| Crystal | Symmetry | Case | Theory | Remark | Result |
|---|---|---|---|---|---|
| hafnium zirconium oxide HfZrO4 | Pc | Sr substituting for Hf, net spin moment: 1 μB for charge +1, 0 μB for charge 0 | r2SCAN | the same atoms are lower as another defect; such energies were too low in their lab check | vertical optical emission energy, conduction band to defect, charge +1 before capture 3.18 eV |
| baddeleyite-type HfO2 | - | defect pair of Ti substituting for Hf and a N interstitial, net magnetization 0 μB (q = -1), 1 μB (q = -2), metastable geometry for q = -1 | HSE06 | one charge is never the lowest (negative U); the host also self-traps holes; such energies were too low in their lab check | vertical PL energy, valence band hole captured by the defect at q = -2 3.09 eV; vertical absorption energy for exciting a valence band electron to the defect at charge -1 4.98 eV |
| 4H-SiC | - | defect pair of Cl substituting for C and interstitial C, h configuration on the C sublattice, M(q = +1) = 0 μ_B, M(q = 0) = 1 μ_B, with the q = +1 state metastable | HSE06 | it has rearranged away from the named sites; such energies were too low in their lab check | vertical optical emission energy, conduction band to defect, charge +1 before capture 0.33 eV; vertical excitation energy from the defect level to the CBM, initial charge state 0 1.29 eV; vertical PL energy, valence band hole captured by the defect at q = 0 1.85 eV; vertical absorption energy for exciting a valence band electron to the defect at charge +1 2.81 eV |
| cubic In2O3 | - | defect pair of F substituting for O and a vacancy on the In sublattice, In site surrounded by 6 O atoms averaging 2.19 Å away, m_tot(q = -1) = 1 μB, m_tot(q = -2) = 0 μB | HSE06 | one charge is never the lowest (negative U); the host also self-traps holes; such energies were too low in their lab check | vertical PL energy, valence band hole captured by the defect at q = -2 0.67 eV |